First-principles data

Crystal; Symmetry; Case; Functional; Remark; Result; experiment
KSbO₃; No. 148; -; DD-RSH-CAM with spin-orbit coupling; -; computed excess of the least direct gap over the band gap by DD-RSH-CAM 0.13 eV; -
La₂CaS₂F₄; No. 139; (001) surface plane; r²SCAN; -; ionization energy 6.64 eV; -
CaSr₂F₆; No. 71; -; r²SCAN; -; "density 3.99 g/cm³; energy above competing phases 12 meV/atom; cohesive energy 5.45 eV/atom"; -
NiUAs₂; No. 129; -; GGA-PBEsol; -; "density 10.86 g/cm³; energy above competing phases -14 meV/atom; states at Fermi level 1.01 per eV per atom"; -
Mo₁₅TiY₁₆O₄₈; No. 2; -; r²SCAN; -; "density 6.31 g/cm³; energy above competing phases 152 meV/atom; cohesive energy 6.49 eV/atom"; -
Hf₃GeO₈; No. 121; -; r2SCAN, quasi-harmonic to first order; -; "mean linear thermal expansion at 300 K by r2SCAN 8.3 10⁻⁶/K; mean linear thermal expansion from 300 to 1000 K by r2SCAN 9.5 10⁻⁶/K; mean Grüneisen parameter at 300 K by r2SCAN 1.96; thermal pressure coefficient at 300 K by r2SCAN 5.53 MPa/K"; -
HgGaSbTe; R3m; interstitial Ag; the study of a defect (r2SCAN+rVV10, against HSE06's band edges); -; "defect's formation energy in mid-gap, under the growth that favours it 0.69 eV; interstitial's formation energy in mid-gap, from its element 0.69 eV"; -
NbO; No. 221; -; r2SCAN+rVV10; -; bulk modulus 265 GPa; -
Sn₃La₆O₂; No. 12; -; r²SCAN; -; "density 5.62 g/cm³; energy above competing phases 240 meV/atom; cohesive energy 5.04 eV/atom; states at Fermi level 0.58 per eV per atom"; -
W₂NCl₉; No. 14; -; r2SCAN+rVV10; -; energy of formation -1.07 eV/atom; -
Bi₂Hg; No. 164; -; r2SCAN+rVV10; -; net moment 0.00 μB/atom; -
PbTe2; I4/mcm; -; r2SCAN+rVV10; -; energy of formation -0.28 eV/atom; -
Zn₄Cd₁₂TeSe₁₅; No. 160; -; HSE; -; computed band gap 1.65 eV; -
Ta₂BaKO₆; No. 225; -; r2SCAN+rVV10; -; "shear modulus 123 GPa; Young's modulus 308 GPa"; -
Ca₄LuO₁₀B₃; No. 8; -; r2SCAN, of the electrons alone, at long wavelengths; -; "birefringence 0.037; refractive index 1.743"; -
Pt₂TiMg; No. 225; (110) surface plane; RPBE; on (110), C next to Ti, H to Pt and Ti; "barrier to splitting gaseous CH4 in RPBE 0.921 eV; transition-state energy for splitting CH4 in RPBE 0.92 eV"; -
NbAgCs₂S₄; No. 70; -; r2SCAN+rVV10; -; "density 3.89 g/cm³; energy above competing phases -35 meV/atom; cohesive energy 4.21 eV/atom"; -
CuZr₂GeSi₃; No. 63; -; r²SCAN; -; net moment 0.00 μB/atom; -
HgCu₂O₄; No. 2; -; r²SCAN; -; "Debye mean of the sound speeds 1.67 km/s; highest sound speed in any direction 6.13 km/s; lowest sound speed in any direction 1.04 km/s; acoustic impedance of a polycrystal 24.4 MRayl; least lattice thermal conductivity at 300 K by Cahill's model 0.65 W/(m K)"; -
wolframite TaInO₄; No. 13; (010) surface plane, slab: large; the study of adsorption in HSE06+D4 (starting from r2SCAN's structures); -; "adsorption energy of H2O by HSE06+D4 -1.05 eV; adsorption energy of NH3 by HSE06+D4 -1.26 eV; adsorption energy of H2O less that of NH3 by HSE06+D4 0.21 eV"; -
Zn₃CdSe₄; No. 215; (100) surface plane; r²SCAN; -; surface energy 0.52 J/m2; -
SbO(PO4); C2/c; -; HSE; -; computed band gap 4.86 eV; -
CsAgTeS3; P213; -; HSE; -; "computed least direct gap 3.13 eV; computed band gap with spin-orbit coupling 3.01 eV"; CsAgTeS3 (β-KAgTeS3 type): band gap 2.4 eV
AlFe₇; No. 139; -; r²SCAN; -; net moment 2.20 μB/atom; -
Al15Sn8MoO32; P1; -; r²SCAN; -; net moment 0.05 μB/atom; -
SnPtCa; No. 62; neutral Ca monovacancy; r²SCAN; -; change of the net moment by a vacancy 0.00 μB; -
ScSbSe3; P21/m; -; HSE; -; "computed least direct gap 1.44 eV; computed band gap with spin-orbit coupling 1.04 eV"; -
SrScPt; P4/nmm; -; r2SCAN+rVV10; -; bulk modulus 47 GPa; -
CrVO4-type InPO4; Cmcm; (112) surface; r2SCAN+rVV10; -; "semilocal electron affinity 4.99 eV; semilocal ionisation energy 8.34 eV"; -
spinel Mn₂CoO₄; -; start: r²SCAN; spin-polarised G0W0 from r2SCAN; -; margin from the conduction edge up to the lowest empty d level by G0W0 from r2SCAN 0.00 eV; -
Ca3Pt2Ge3; Cmcm; neutral Pt vacancy; r²SCAN; -; change of the net moment by a vacancy 0.00 μB; -
Hf2TaMn3; P4/mmm; no spin; r²SCAN; -; "density 12.96 g/cm³; cohesive energy 5.05 eV/atom; states at Fermi level 0.988 per eV per atom"; -